First-principles data

transition-state theory on optB88-vdW//r²SCAN+rVV10 predicts that the reaction C4H12NSi* + H2O → C4H13NOSi + H* at a full inhibitor layer of bis(dimethylamino)dimethylsilane (bound by SiMe2(NMe2)2 + H* → SiC4H12N* + C2H7N; 2.1 per nm²) on a-SiO$_{2}$ slab with 4.1 surface OH per nm² (1.45 nm² cell, gas at 10 Pa) (remark: r2SCAN+rVV10 missed its lab check on layers' densities and losses; one patch of a glass that a learned potential made; the slab has a lower form) has a k$_{B}$ T² d ln k/dT for the reaction from the adsorbed state at 250 °C of 1.57 eV, a log10 of the forward rate constant from the adsorbed state (s⁻¹) at 250 °C of -2.8, a log10(k_−1/s⁻¹) for the reverse step at 250 °C of 1.2, a log10(k$_{des}$/s⁻¹) of the gaseous product at 250 °C of 11.5 and a log10 of the reactive sticking probability at 250 °C of -14.1.
one-shot HSE06 on r²SCAN+rVV10 orbitals and geometries predicts that a free-standing (110) film of 8 cation layers cut from monoclinic (P21/c) Hf0.5Zr0.5O2 (Hf and Zr in alternate planes, with 4 H2O taken up on each face per 38 Å² cell) (remark: not checked against measurements) has an energy with respect to the bulk monoclinic (P21/c) phase and isolated H$_{2}$O at 0 K of -137.4 meV per cation and a polymorph energy of the bulk from which the slab was cut, measured from the monoclinic (P21/c) bulk of 0.1 meV per cation.